Calculated properties

| crystal | case | method | remark | result |
|---|---|---|---|---|
| aqueous reaction Si(OH)3-NHSi(OH)3 + HF + HCl (Si–N cleavage, silicon nitride cluster model) | 3 further explicit waters, etchant at 1 mol/L, its parts already together, associative path | ωB97M-V/SMD//B3LYP-D4 | this method missed its lab check | ΔEel(separated reactants → reactant complex) -69.3 kJ mol⁻¹; electronic energy of TS1 (Si–F bond formation and H transfer) relative to the separated reactants -65.3 kJ mol⁻¹; adduct-intermediate electronic energy measured from the reactants at infinite separation -125.8 kJ mol⁻¹; electronic energy of the second transition state (Si–N bond breaking) with respect to the isolated reactants -108.5 kJ mol⁻¹; product complex (PC) electronic energy relative to infinitely separated reactants -160.5 kJ mol⁻¹ |
| attack of water that breaks the Si–Si bond of the SiGe cluster model Si(OH)3-Si(SiH3)(GeH3)2 in the aqueous phase | 3 further explicit waters, in pure water, associative path | ωB97M-V/SMD//B3LYP-D4 | this method missed its lab check | ΔEel(separated reactants → reactant complex) -53.1 kJ mol⁻¹; TS1 electronic energy relative to the free reactants (Si-O bond forms) -5.5 kJ mol⁻¹; electronic energy of INT1 (adduct) relative to the isolated reactants -14.3 kJ mol⁻¹; SCF energy of TS2 relative to the separated reactants, Si-Si bond rupture with H transfer 22.0 kJ mol⁻¹; relative electronic energy of the second intermediate (bond cleaved, new group at the center, separated reactants set to zero) -10.4 kJ mol⁻¹; third-step (H transfer) transition-state electronic energy relative to the reactants at infinite separation -1.4 kJ mol⁻¹ |
| cleavage of the Ti–O bond by HF in water for the Ti(OH)3-OTi(OH)3 cluster model of TiO2 | 6 further explicit waters, etchant at 1 mol/L, a path on which the metal first binds the new group | ωB97M-V/SMD//B3LYP-D4 | this method missed its lab check; includes the metal's uptake of water; the metal may hold too few waters; forms with a further bridge, which can be much lower, were left out | ΔEel(separated reactants → reactant complex) -120.0 kJ mol⁻¹; TS1 electronic energy relative to the free reactants (Ti-F bond forms) -92.6 kJ mol⁻¹; Eel(intermediate) − Eel(separated reactants) with the bond intact and a new non-H2O ligand on the metal -143.4 kJ mol⁻¹; electronic energy of the second transition state (Ti–O bond breaking) with respect to the isolated reactants -114.5 kJ mol⁻¹; product complex (PC) electronic energy relative to infinitely separated reactants -112.7 kJ mol⁻¹ |
| aqueous Ti–N bond cleavage by HF and H3O⁺ in the TiF3-NHTi(OH)3 cluster model of an oxidized titanium nitride surface | 3 further explicit waters, etchant at 1 mol/L, its parts already together, a path on which the metal first binds the new group | ωB97M-V/SMD//B3LYP-D4 | this method missed its lab check; includes the metal's uptake of water; the metal may hold too few waters; forms with a further bridge, which can be much lower, were left out | ΔEel(separated reactants → reactant complex) -187.5 kJ mol⁻¹; TS1 electronic energy relative to the free reactants (Ti-F bond forms) -163.2 kJ mol⁻¹; electronic energy ΔE of intermediate 1 (bond unbroken, new ligand other than H₂O on the metal centre) with respect to the free reactants -173.2 kJ mol⁻¹; ΔE_elec of the H-transfer transition state TS2 vs. separated reactants -176.1 kJ mol⁻¹; relative electronic energy of intermediate 2 with the bond uncleaved and a new ligand other than water at the metal center (separated reactants = 0) -235.4 kJ mol⁻¹; electronic energy of transition state 3, where the titanium–nitrogen bond breaks and hydrogen is transferred, relative to infinitely separated reactants -181.4 kJ mol⁻¹ |
| the aqueous oxidation of the Ge-H bond of Ge(GeH3)F2-H (a cluster model of germanium) by peracetic acid | 3 further explicit waters, etchant at 1 mol/L, multistep oxidation | ωB97M-V/SMD//B3LYP-D4 | this method missed its lab check | ΔEel(separated reactants → reactant complex) -31.8 kJ mol⁻¹; electronic energy of TS1 (Ge–O bond formation and H transfer) relative to the separated reactants -14.9 kJ mol⁻¹; adduct-intermediate electronic energy measured from the reactants at infinite separation -14.7 kJ mol⁻¹; product complex (PC) electronic energy relative to infinitely separated reactants -431.1 kJ mol⁻¹ |
| H3PO4-driven scission of the Ge–O bond of Ge(GeH3)(OH)2–OGeH3, a cluster model of native germanium oxide, in aqueous solution | 3 further explicit waters, etchant at 1 mol/L, associative path | ωB97M-V/SMD//B3LYP-D4 | this method missed its lab check | ΔEel(separated reactants → reactant complex) -61.3 kJ mol⁻¹; electronic energy of TS1 (Ge–O bond formation and H transfer) relative to the separated reactants -20.3 kJ mol⁻¹; adduct-intermediate electronic energy measured from the reactants at infinite separation -50.6 kJ mol⁻¹; product complex (PC) electronic energy relative to infinitely separated reactants -57.1 kJ mol⁻¹ |
| attack of water that breaks the Si–Si bond of the SiGe cluster model SiF3-Si(SiH3)2GeH3 in the aqueous phase | 3 further explicit waters, in pure water, associative path | ωB97M-V/SMD//B3LYP-D4 | this method missed its lab check | ΔEel(separated reactants → reactant complex) -28.1 kJ mol⁻¹; electronic energy of TS1 (Si–O bond formation and H transfer) relative to the separated reactants 2.5 kJ mol⁻¹; adduct-intermediate electronic energy measured from the reactants at infinite separation -47.7 kJ mol⁻¹; ΔEel of the second saddle point vs. separated reactants, Si-Si breaks and 2 H transfers 23.8 kJ mol⁻¹; product complex (PC) electronic energy relative to infinitely separated reactants -116.9 kJ mol⁻¹ |
| aqueous-phase attack of the HF2⁻ ion that cleaves the Si–N bond of Si(OH)3-NHSiH3 (a cluster representing silicon nitride) | 1 further explicit water, etchant at 1 mol/L, associative path | ωB97M-V/SMD//B3LYP-D4 | this method missed its lab check; with so few waters the separated reactants lie too high, so the etchant seems too reactive | ΔEel(separated reactants → reactant complex) -54.3 kJ mol⁻¹; TS1 electronic energy relative to the free reactants (Si-F bond forms) -23.1 kJ mol⁻¹; electronic energy of INT1 (adduct) relative to the isolated reactants -49.0 kJ mol⁻¹; relative electronic energy of TS2 (2 H transfers, separated reactants as zero) -3.1 kJ mol⁻¹; ΔE_elec of INT2 (adduct) vs. separated reactants -74.2 kJ mol⁻¹; relative electronic energy of TS3 (Si-N scission, separated reactants set to zero) -63.2 kJ mol⁻¹ |
| wet-etch step in which aqueous F⁻ breaks the Si-Ge bond of the SiGe cluster model Si(GeH3)(OH)2-GeH3 | no further explicit waters, etchant at 1 mol/L, associative path | ωB97M-V/SMD//B3LYP-D4 | this method missed its lab check; with so few waters the separated reactants lie too high, so the etchant seems too reactive | ΔEel(separated reactants → reactant complex) -59.0 kJ mol⁻¹; TS1 electronic energy relative to the free reactants (Si-F bond forms) -52.9 kJ mol⁻¹; electronic energy of INT1 (adduct) relative to the isolated reactants -89.8 kJ mol⁻¹; electronic energy of the second transition state (Si–Ge bond breaking) with respect to the isolated reactants -87.6 kJ mol⁻¹; relative electronic energy of the second intermediate (bond cleaved, new group at the center, separated reactants set to zero) -95.6 kJ mol⁻¹; third-step (H transfer) transition-state electronic energy relative to the reactants at infinite separation -67.3 kJ mol⁻¹ |
| H3PO4 attack on Ga(OH)2(H2O)–OIn(OH)2(H2O) with rupture of the Ga–O bond in aqueous solution (molecular model of indium, gallium, zinc or tin oxides such as IGZO or ITO) | 3 further explicit waters, etchant at 1 mol/L, a path on which the metal first binds the new group | ωB97M-V/SMD//B3LYP-D4 | this method missed its lab check; includes the metal's uptake of water; the metal may hold too few waters; forms with a further bridge, which can be much lower, were left out | ΔEel(separated reactants → reactant complex) -172.1 kJ mol⁻¹; electronic energy of TS1 (Ga–O bond formation and H transfer) relative to the separated reactants -149.2 kJ mol⁻¹; product complex (PC) electronic energy relative to infinitely separated reactants -167.4 kJ mol⁻¹ |
| aqueous-phase attack of the OH⁻ ion that cleaves the Si–N bond of SiF3-NHSiH3 (a cluster representing silicon nitride) | 6 further explicit waters, etchant at 1 mol/L, associative path | ωB97M-V/SMD//B3LYP-D4 | this method missed its lab check | ΔEel(separated reactants → reactant complex) -50.6 kJ mol⁻¹; electronic energy of TS1 (Si–O bond formation and H transfer) relative to the separated reactants -21.9 kJ mol⁻¹; electronic energy of INT1 (adduct) relative to the isolated reactants -155.4 kJ mol⁻¹; electronic energy at the second saddle point (forming Si···O bond) with the separated reactants taken as zero -92.2 kJ mol⁻¹; ΔE_elec of INT2 (adduct) vs. separated reactants -108.1 kJ mol⁻¹; ΔE(TS3) vs. separated reactants (2 H transfers) -75.5 kJ mol⁻¹ |
| splitting of the silicon model compound Si(OH)3-SiF3 at the Si-Si bond by the HF2⁻ anion in water | 3 further explicit waters, etchant at 1 mol/L, associative path | ωB97M-V/SMD//B3LYP-D4 | this method missed its lab check | ΔEel(separated reactants → reactant complex) -62.8 kJ mol⁻¹; TS1 electronic energy relative to the free reactants (Si-F bond forms) -37.7 kJ mol⁻¹; electronic energy of INT1 (adduct) relative to the isolated reactants -79.8 kJ mol⁻¹; ΔE‡_elec (separated reactants → TS2, Si–Si bond rupture) -62.6 kJ mol⁻¹; relative electronic energy of the second intermediate (bond cleaved, new group at the center, separated reactants set to zero) -91.9 kJ mol⁻¹; electronic energy of the third transition state relative to the separated reactants (Si-O forms and 2 H transfers) -68.0 kJ/mol |
| cleavage of the Si–O bond by HF in water for the SiF3-OSiH3 cluster model of SiO2 | 4 further explicit waters, etchant at 1 mol/L, associative path | ωB97M-V/SMD//B3LYP-D4 | this method missed its lab check | ΔEel(separated reactants → reactant complex) -29.1 kJ mol⁻¹; electronic energy of INT1 (adduct) relative to the isolated reactants -77.0 kJ mol⁻¹; electronic energy at the second saddle point (forming Si···O bond) with the separated reactants taken as zero -54.2 kJ mol⁻¹; ΔE_elec of INT2 (adduct) vs. separated reactants -77.2 kJ mol⁻¹; third-step (H transfer) transition-state electronic energy relative to the reactants at infinite separation -69.4 kJ mol⁻¹; third-intermediate (adduct) electronic energy relative to the reactants at infinite separation -81.7 kJ mol⁻¹ |
| reaction of H3PO4(aq) with the low-k SiOCH model cluster Si(CH3)(OH)2-OSiH3 that cleaves the Si–O bond | 6 further explicit waters, etchant at 1 mol/L, associative path | ωB97M-V/SMD//B3LYP-D4 | this method missed its lab check | ΔEel(separated reactants → reactant complex) -56.9 kJ mol⁻¹; electronic energy of TS1 (Si–O bond formation and 2 H transfers) relative to the separated reactants 4.6 kJ mol⁻¹; electronic energy of the second transition state (Si–O bond breaking) with respect to the isolated reactants -4.6 kJ mol⁻¹; product complex (PC) electronic energy relative to infinitely separated reactants -38.1 kJ mol⁻¹ |
| aqueous reaction of the HF2⁻ ion with B(OH)2-OSi(OH)3 (a model cluster for borosilicate glass) that breaks the B–O bond | 2 further explicit waters, etchant at 1 mol/L, associative path | ωB97M-V/SMD//B3LYP-D4 | this method missed its lab check | ΔEel(separated reactants → reactant complex) -58.0 kJ mol⁻¹; TS1 electronic energy relative to the free reactants (B-F bond forms) -31.0 kJ mol⁻¹; adduct-intermediate electronic energy measured from the reactants at infinite separation -58.2 kJ mol⁻¹; electronic energy ΔEel of the second TS (H transfer with rupture of the B–O bond) referenced to the infinitely separated reactants -32.6 kJ mol⁻¹; product complex (PC) electronic energy relative to infinitely separated reactants -88.1 kJ mol⁻¹ |
| the aqueous cleavage of the Si-Si bond of SiH(SiH3)2-SiH3 (a cluster model of silicon) by water | 2 further explicit waters, in pure water, direct path with no adduct | ωB97M-V/SMD//B3LYP-D4 | this method missed its lab check | ΔEel(separated reactants → reactant complex) -19.0 kJ mol⁻¹; electronic energy of the transition state relative to the separated reactants (Si-O forms, Si-Si breaks and H transfer) 106.9 kJ/mol; product complex (PC) electronic energy relative to infinitely separated reactants -72.1 kJ mol⁻¹ |
| wet-etch step in which aqueous F⁻ breaks the Ge-O bond of the SiGe cluster model GeH(SiH3)2-OH | 3 further explicit waters, etchant at 1 mol/L, associative path | ωB97M-V/SMD//B3LYP-D4 | this method missed its lab check | ΔEel(separated reactants → reactant complex) -40.8 kJ mol⁻¹; adduct-intermediate electronic energy measured from the reactants at infinite separation -28.3 kJ mol⁻¹; ΔEel(TS2, Ge–O cleavage + 2 H transfers) vs. separated reactants 26.7 kJ mol⁻¹; product complex (PC) electronic energy relative to infinitely separated reactants 24.8 kJ mol⁻¹ |
| aqueous Si–Ge oxidation reaction between H2O2 and the Si(OH)F2–GeH3 molecular cluster model of SiGe | 3 further explicit waters, etchant at 1 mol/L, multistep oxidation | ωB97M-V/SMD//B3LYP-D4 | this method missed its lab check | ΔEel(separated reactants → reactant complex) -36.1 kJ mol⁻¹; electronic energy of TS1 (Si–O bond formation and H transfer) relative to the separated reactants -10.6 kJ mol⁻¹; adduct-intermediate electronic energy measured from the reactants at infinite separation -18.8 kJ mol⁻¹; electronic energy of the second transition state relative to the separated reactants, Ge-O forms, Si-Ge breaks, O-O breaks and H transfer 9.3 kJ mol⁻¹; product complex (PC) electronic energy relative to infinitely separated reactants -514.1 kJ mol⁻¹ |